First-principles data

Hf3O24TlV8 [No. 1] | HSE | calculated E_g: 2.08 eV
cadmium pyrotantalate [No. 227] | HSE | calculated E_g: 3.64 eV [experimental value: band gap 3.35 eV]
K2NbO6Ta [No. 2] | r²SCAN | calculated E_g: 4.34 eV [experimental value: KTa0.5Nb0.5O3 (alloy): band gap 3.6 eV]
InO6SbTi [No. 149] | r²SCAN | calculated E_g: 2.99 eV
LiZn6AlO8 [Pmn21] | HSE | calculated E_g: 3.18 eV
FeSb2Se4 [No. 12] | r2SCAN+rVV10 | calculated E_g: 0.53 eV
BeMgTe2 [No. 33] | r2SCAN+rVV10 | calculated E_g: 2.90 eV
RaSnO3 [P63/mmc] | HSE | calculated E_g: 3.10 eV